Within r²SCAN, an O atom (of a hydroxyl; neighbours Ga at 1.97 Å (which has 5 O), In at 2.22 Å (6 O), In at 2.47 Å (6 O); H at 0.975 Å; 0.97 Å from the defect) at interstitial H (charge +1; as a hydroxyl; nearest metals Ga at 2.4 Å, In at 2.6 Å, Ga at 2.7 Å, Ga at 2.7 Å and In at 3.2 Å) in amorphous oxide with a metal composition of In:Ga:Zn = 3:2:1 (remark: not checked against measurements; a learned potential made the glass; without the cell's charged background, about 0.2 eV higher per unit of positive charge; with the core hole its sign may differ) is found to have an initial-state O 1s binding energy relative to the average for oxygen in the defect-free film of 0.73 eV and a change in the atom's initial-state O 1s binding energy on introducing the defect of 1.65 eV.

Within r²SCAN, an O atom (bonded to 3 In and 1 Zn; 2.59 Å from the defect) at interstitial H (charge +1; as a hydroxyl; nearest metals Zn at 2.4 Å, Zn at 2.4 Å, In at 2.6 Å, Ga at 2.7 Å and In at 2.9 Å) in amorphous oxide with a metal composition of In:Ga:Zn = 5:1:6 (remark: not checked against measurements; a learned potential made the glass; without the cell's charged background, about 0.2 eV higher per unit of positive charge; with the core hole its sign may differ) is found to have an initial-state O 1s binding energy relative to the average for oxygen in the defect-free film of 0.25 eV and a change in the atom's initial-state O 1s binding energy on introducing the defect of 0.06 eV.

Within r²SCAN, an O atom (bonded to 3 Ga; 3.74 Å from the defect) at interstitial H (charge +1; as a hydroxyl; nearest metals Ga at 2.3 Å, Ga at 2.6 Å, Ga at 2.7 Å, Ga at 2.7 Å and Ga at 2.9 Å) in amorphous Ga2O3 (a-Ga2O3) (remark: not checked against measurements; a learned potential made the glass; without the cell's charged background, about 0.2 eV higher per unit of positive charge; with the core hole its sign may differ) is found to have an initial-state O 1s binding energy relative to the average for oxygen in the defect-free film of 0.04 eV and a change in the atom's initial-state O 1s binding energy on introducing the defect of 0.08 eV.

An O atom (bonded to 3 In and 1 Zn; 3.81 Å from the defect) at interstitial H (charge -1; as H on metal; nearest metals Zn at 1.8 Å, In at 1.9 Å, Zn at 2.3 Å, Zn at 2.9 Å and In at 3.5 Å) in amorphous indium zinc oxide with an atomic In:Zn ratio of 2:1 was studied in r²SCAN (remark: not checked against measurements; a learned potential made the glass; usually not the lowest form at this charge; without the cell's charged background, about 0.2 eV higher per unit of positive charge; with the core hole its sign may differ), where its initial-state O 1s binding energy relative to the average for oxygen in the defect-free film equals -0.06 eV and its change in the atom's initial-state O 1s binding energy on introducing the defect equals -0.15 eV.

Within r²SCAN, an O atom (bonded to 1 In and 2 Ga; 2.98 Å from the defect) at an O vacancy holding one H (charge +1; as H on metal; the missing O was bonded to 1 In and 2 Ga; nearest metals Ga at 1.7 Å, Ga at 2.2 Å, In at 2.3 Å, In at 3.0 Å and Zn at 3.4 Å) in amorphous oxide with a metal composition of In:Ga:Zn = 2:1:1 (remark: not checked against measurements; a learned potential made the glass; without the cell's charged background, about 0.2 eV higher per unit of positive charge; with the core hole its sign may differ) is found to have an initial-state O 1s binding energy relative to the average for oxygen in the defect-free film of 0.01 eV and a change in the atom's initial-state O 1s binding energy on introducing the defect of 0.05 eV.

Within r²SCAN, an O atom (bonded to 1 In and 3 Zn; 1.91 Å from the defect) at interstitial H (charge +1; as a hydroxyl; nearest metals Zn at 2.4 Å, Zn at 2.4 Å, In at 2.5 Å, In at 2.6 Å and In at 2.7 Å) in amorphous In-Ga-Zn oxide (In:Ga:Zn = 2:1:3) (remark: not checked against measurements; a learned potential made the glass; without the cell's charged background, about 0.2 eV higher per unit of positive charge; with the core hole its sign may differ) is found to have an initial-state O 1s binding energy relative to the average for oxygen in the defect-free film of 0.07 eV and a change in the atom's initial-state O 1s binding energy on introducing the defect of 0.10 eV.

An O atom (bonded to 1 In, 1 Ga and 1 Zn; 2.53 Å from the defect) at interstitial H (charge -1; as a hydroxyl; nearest metals Ga at 2.3 Å, Ga at 2.3 Å, Zn at 2.8 Å, Zn at 3.0 Å and In at 3.0 Å) in amorphous oxide with a metal composition of In:Ga:Zn = 1:2:1 was studied in r²SCAN (remark: not checked against measurements; a learned potential made the glass; metals trap two of the electrons, and in HSE06 such forms are almost never as stable as charge +1; includes a lasting rearrangement of the glass; without the cell's charged background, about 0.2 eV higher per unit of positive charge; with the core hole its sign may differ), where its initial-state O 1s binding energy relative to the average for oxygen in the defect-free film equals -0.18 eV and its change in the atom's initial-state O 1s binding energy on introducing the defect equals 0.02 eV.

Within r²SCAN, an O atom (bonded to 1 Ga and 2 Zn; 2.82 Å from the defect) at an O vacancy holding one H (charge +1; as H on metal; the missing O was bonded to 2 Ga and 1 Zn; nearest metals Ga at 1.9 Å, Ga at 2.0 Å, Zn at 2.6 Å, Zn at 3.0 Å and Zn at 3.4 Å) in amorphous gallium zinc oxide with an atomic Ga:Zn ratio of 1:5 (remark: not checked against measurements; a learned potential made the glass; without the cell's charged background, about 0.2 eV higher per unit of positive charge; with the core hole its sign may differ) is found to have an initial-state O 1s binding energy relative to the average for oxygen in the defect-free film of 0.30 eV and a change in the atom's initial-state O 1s binding energy on introducing the defect of 0.37 eV.

Within r²SCAN, an O atom (bonded to 3 In; 2.69 Å from the defect) at interstitial H (charge -1; as H on metal; nearest metals Zn at 1.9 Å, In at 1.9 Å, In at 2.1 Å, In at 3.1 Å and In at 3.2 Å) in amorphous In-Ga-Zn oxide (In:Ga:Zn = 3:1:1) (remark: not checked against measurements; a learned potential made the glass; usually not the lowest form at this charge; includes a lasting rearrangement of the glass; without the cell's charged background, about 0.2 eV higher per unit of positive charge; with the core hole its sign may differ) is found to have an initial-state O 1s binding energy relative to the average for oxygen in the defect-free film of -0.18 eV and a change in the atom's initial-state O 1s binding energy on introducing the defect of 0.01 eV.

Within r²SCAN, an O atom (bonded to 3 In; 3.53 Å from the defect) at an O vacancy holding one H (charge -1; as H on metal; the missing O was bonded to 4 In; nearest metals In at 1.9 Å, In at 2.0 Å, In at 2.3 Å, In at 2.9 Å and Zn at 3.7 Å) in amorphous In-Zn oxide (In:Zn = 5:1) (remark: not checked against measurements; a learned potential made the glass; it may ionize in a larger cell; metals trap two of the electrons, and in HSE06 such forms are almost never as stable as charge +1; without the cell's charged background, about 0.2 eV higher per unit of positive charge; with the core hole its sign may differ) is found to have an initial-state O 1s binding energy relative to the average for oxygen in the defect-free film of -0.28 eV and a change in the atom's initial-state O 1s binding energy on introducing the defect of -0.15 eV.

Within r²SCAN, an O atom (bonded to 2 Ga and 2 Zn; 3.03 Å from the defect) at an O vacancy (charge +2; the missing O was bonded to 2 Ga and 1 Zn; nearest metals Ga at 2.3 Å, Zn at 2.4 Å, Ga at 2.6 Å, Ga at 3.5 Å and Ga at 3.6 Å) in amorphous oxide with a metal composition of In:Ga:Zn = 1:4:1 (remark: not checked against measurements; a learned potential made the glass; without the cell's charged background, about 0.2 eV higher per unit of positive charge; with the core hole its sign may differ) is found to have an initial-state O 1s binding energy relative to the average for oxygen in the defect-free film of 0.33 eV and a change in the atom's initial-state O 1s binding energy on introducing the defect of 0.12 eV.

Within r²SCAN, an O atom (bonded to 2 In and 1 Ga; 3.38 Å from the defect) at interstitial H (charge -1; as H on metal; nearest metals Ga at 1.6 Å, In at 2.4 Å, In at 3.1 Å, In at 3.3 Å and Ga at 3.6 Å) in amorphous In-Ga oxide (In:Ga = 3:1) (remark: not checked against measurements; a learned potential made the glass; usually not the lowest form at this charge; includes a lasting rearrangement of the glass; without the cell's charged background, about 0.2 eV higher per unit of positive charge; with the core hole its sign may differ) is found to have an initial-state O 1s binding energy relative to the average for oxygen in the defect-free film of -0.40 eV and a change in the atom's initial-state O 1s binding energy on introducing the defect of -0.10 eV.

Within r²SCAN, an O atom (bonded to 1 In and 3 Zn; 2.74 Å from the defect) at an O vacancy with one H 2.3 Å away (charge -1; as H on metal; the missing O was bonded to 1 In and 4 Zn; the metals nearest to the vacant site are Zn at 1.5 Å, Zn at 1.7 Å, Zn at 2.0 Å, Zn at 2.4 Å and In at 2.4 Å) in amorphous indium zinc oxide with an atomic In:Zn ratio of 1:5 (remark: not checked against measurements; a learned potential made the glass; it may ionize in a larger cell; metals trap two of the electrons, and in HSE06 such forms are almost never as stable as charge +1; without the cell's charged background, about 0.2 eV higher per unit of positive charge; with the core hole its sign may differ) is found to have an initial-state O 1s binding energy relative to the average for oxygen in the defect-free film of 0.08 eV and a change in the atom's initial-state O 1s binding energy on introducing the defect of -0.12 eV.

Within r²SCAN, an O atom (neighbours Ga at 1.82 Å (which has 4 O), Zn at 1.94 Å (4 O), In at 2.07 Å (5 O)) in non-crystalline InGaZnO4 formed by cooling at 3 kelvin per picosecond (no defects, quench #6) (remark: not checked against measurements; a learned potential made the glass) is found to have an initial-state O 1s binding energy relative to the average for oxygen in the defect-free film of -0.26 eV.

An O atom (bonded to 2 In and 2 Zn; 2.65 Å from the defect) at an O vacancy (charge 0; the missing O was bonded to 2 In and 2 Zn; nearest metals In at 1.5 Å, In at 2.0 Å, Zn at 2.5 Å, Zn at 2.9 Å and Zn at 3.0 Å) in amorphous indium zinc oxide with an atomic In:Zn ratio of 1:3 was studied in r²SCAN (remark: not checked against measurements; a learned potential made the glass; includes a lasting rearrangement of the glass; with the core hole its sign may differ), where its initial-state O 1s binding energy relative to the average for oxygen in the defect-free film equals 0.53 eV and its change in the atom's initial-state O 1s binding energy on introducing the defect equals 0.29 eV.

Within r²SCAN, an O atom (bonded to 3 In; 2.74 Å from the defect) at an O vacancy (charge +2; the missing O was bonded to 4 In; nearest metals In at 2.1 Å, In at 2.4 Å, In at 2.4 Å, In at 2.7 Å and In at 3.6 Å) in amorphous In-Ga-Zn oxide (In:Ga:Zn = 10:1:1) (remark: not checked against measurements; a learned potential made the glass; without the cell's charged background, about 0.2 eV higher per unit of positive charge; with the core hole its sign may differ) is found to have an initial-state O 1s binding energy relative to the average for oxygen in the defect-free film of 0.16 eV and a change in the atom's initial-state O 1s binding energy on introducing the defect of 0.28 eV.

An O atom (bonded to 3 Ga; 3.11 Å from the defect) at interstitial H (charge -1; as a hydroxyl; nearest metals Zn at 2.3 Å, Ga at 2.4 Å, Ga at 2.5 Å, Zn at 2.6 Å and Ga at 3.3 Å) in amorphous Ga-Zn oxide (Ga:Zn = 2:1) was studied in r²SCAN (remark: not checked against measurements; a learned potential made the glass; it may ionize in a larger cell; metals trap two of the electrons; without the cell's charged background, about 0.2 eV higher per unit of positive charge; with the core hole its sign may differ), where its initial-state O 1s binding energy relative to the average for oxygen in the defect-free film equals 0.68 eV and its change in the atom's initial-state O 1s binding energy on introducing the defect equals 0.04 eV.

An O atom (bonded to 3 Ga; 3.18 Å from the defect) at an O vacancy (charge 0; the missing O was bonded to 2 In and 1 Ga; nearest metals Ga at 1.4 Å, In at 2.1 Å, In at 2.5 Å, Ga at 2.9 Å and Ga at 3.3 Å) in amorphous In-Ga oxide (In:Ga = 1:2) was studied in r²SCAN (remark: not checked against measurements; a learned potential made the glass; with the core hole its sign may differ), where its initial-state O 1s binding energy relative to the average for oxygen in the defect-free film equals 0.35 eV and its change in the atom's initial-state O 1s binding energy on introducing the defect equals 0.12 eV.

An O atom (bonded to 3 In and 1 Ga; 3.82 Å from the defect) at an O vacancy (charge 0; the missing O was bonded to 3 In; nearest metals In at 1.7 Å, In at 2.0 Å, In at 2.2 Å, In at 3.2 Å and In at 3.3 Å) in amorphous In-Ga oxide (In:Ga = 2:1) was studied in r²SCAN (remark: not checked against measurements; a learned potential made the glass; with the core hole its sign may differ), where its initial-state O 1s binding energy relative to the average for oxygen in the defect-free film equals 0.04 eV and its change in the atom's initial-state O 1s binding energy on introducing the defect equals 0.00 eV.

Within r²SCAN, an O atom (bonded to 1 Ga and 3 Zn; 2.98 Å from the defect) at an O vacancy (charge 0; the missing O was bonded to 1 Ga and 3 Zn; nearest metals Zn at 1.7 Å, Zn at 1.8 Å, Zn at 1.9 Å, Ga at 3.0 Å and Zn at 3.2 Å) in amorphous gallium zinc oxide with an atomic Ga:Zn ratio of 1:2 (remark: not checked against measurements; a learned potential made the glass; includes a lasting rearrangement of the glass; with the core hole its sign may differ) is found to have an initial-state O 1s binding energy relative to the average for oxygen in the defect-free film of 0.09 eV and a change in the atom's initial-state O 1s binding energy on introducing the defect of -0.09 eV.

An O atom (neighbours Ga at 1.89 Å (which has 4 O), In at 2.10 Å (5 O), In at 2.18 Å (6 O), In at 2.33 Å (5 O); 2.7 Å from the defect) at interstitial H (charge -1; as H on metal; nearest metals In at 1.9 Å, In at 2.0 Å, Zn at 2.3 Å, Zn at 2.8 Å and In at 3.2 Å) in amorphous oxide with a metal composition of In:Ga:Zn = 3:1:2 was studied in r²SCAN (remark: not checked against measurements; a learned potential made the glass; usually not the lowest form at this charge; without the cell's charged background, about 0.2 eV higher per unit of positive charge; with the core hole its sign may differ), where its initial-state O 1s binding energy relative to the average for oxygen in the defect-free film equals 0.15 eV and its change in the atom's initial-state O 1s binding energy on introducing the defect equals -0.55 eV.

An O atom (bonded to 3 Ga and 1 Zn; 2.73 Å from the defect) at interstitial H (charge -1; as H on metal; nearest metals Ga at 1.7 Å, Ga at 1.9 Å, Ga at 2.7 Å, Ga at 3.3 Å and Ga at 3.4 Å) in amorphous gallium zinc oxide with an atomic Ga:Zn ratio of 5:1 was studied in r²SCAN (remark: not checked against measurements; a learned potential made the glass; usually not the lowest form at this charge; without the cell's charged background, about 0.2 eV higher per unit of positive charge; with the core hole its sign may differ), where its initial-state O 1s binding energy relative to the average for oxygen in the defect-free film equals 0.01 eV and its change in the atom's initial-state O 1s binding energy on introducing the defect equals -0.06 eV.

Within r²SCAN, an O atom (bonded to 2 In and 1 Ga; to 3 In and 1 Ga without the defect; 3.40 Å from the defect) at interstitial H (charge +1; as a hydroxyl; nearest metals Ga at 2.4 Å, In at 2.5 Å, Ga at 2.5 Å, Ga at 2.8 Å and Ga at 3.0 Å) in amorphous oxide with a metal composition of In:Ga:Zn = 2:3:1 (remark: not checked against measurements; a learned potential made the glass; includes a lasting rearrangement of the glass; without the cell's charged background, about 0.2 eV higher per unit of positive charge; with the core hole its sign may differ) is found to have an initial-state O 1s binding energy relative to the average for oxygen in the defect-free film of 0.17 eV and a change in the atom's initial-state O 1s binding energy on introducing the defect of 0.24 eV.

Within r²SCAN, an O atom (bonded to 1 In and 2 Ga; 3.38 Å from the defect) at an O vacancy (charge +2; the missing O was bonded to 2 Ga; nearest metals Ga at 1.6 Å, Ga at 2.7 Å, Zn at 2.8 Å, Ga at 3.1 Å and In at 3.5 Å) in amorphous oxide with a metal composition of In:Ga:Zn = 1:3:2 (remark: not checked against measurements; a learned potential made the glass; includes a lasting rearrangement of the glass; without the cell's charged background, about 0.2 eV higher per unit of positive charge; with the core hole its sign may differ) is found to have an initial-state O 1s binding energy relative to the average for oxygen in the defect-free film of -0.13 eV and a change in the atom's initial-state O 1s binding energy on introducing the defect of -0.13 eV.

Within r²SCAN, an O atom (bonded to 3 Ga; 3.59 Å from the defect) at interstitial H (charge -1; as H on metal; nearest metals Zn at 1.6 Å, Zn at 1.8 Å, Ga at 3.1 Å, Ga at 3.1 Å and Zn at 3.3 Å) in amorphous gallium zinc oxide with an atomic Ga:Zn ratio of 1:1 (remark: not checked against measurements; a learned potential made the glass; usually not the lowest form at this charge; without the cell's charged background, about 0.2 eV higher per unit of positive charge; with the core hole its sign may differ) is found to have an initial-state O 1s binding energy relative to the average for oxygen in the defect-free film of 0.27 eV and a change in the atom's initial-state O 1s binding energy on introducing the defect of 0.12 eV.

Within r²SCAN, an O atom (bonded to 3 In and 1 Zn; 2.49 Å from the defect) at interstitial H (charge -1; as H on metal; nearest metals Zn at 1.8 Å, In at 1.9 Å, In at 2.3 Å, Zn at 2.8 Å and Zn at 3.2 Å) in amorphous In-Zn oxide (In:Zn = 1:2) (remark: not checked against measurements; a learned potential made the glass; usually not the lowest form at this charge; includes a lasting rearrangement of the glass; without the cell's charged background, about 0.2 eV higher per unit of positive charge; with the core hole its sign may differ) is found to have an initial-state O 1s binding energy relative to the average for oxygen in the defect-free film of -0.43 eV and a change in the atom's initial-state O 1s binding energy on introducing the defect of -0.02 eV.

Within r²SCAN, an O atom (bonded to 3 Ga; 2.54 Å from the defect) at an O vacancy holding two H (charge +2; as one H on metal and a hydroxyl; the missing O was bonded to 3 Ga; nearest metals Ga at 1.9 Å, Ga at 2.2 Å, Ga at 2.3 Å, In at 3.5 Å and Ga at 3.7 Å) in amorphous In-Ga oxide (In:Ga = 1:5) (remark: not checked against measurements; a learned potential made the glass; without the cell's charged background, about 0.2 eV higher per unit of positive charge; with the core hole its sign may differ) is found to have an initial-state O 1s binding energy relative to the average for oxygen in the defect-free film of 0.81 eV and a change in the atom's initial-state O 1s binding energy on introducing the defect of 0.93 eV.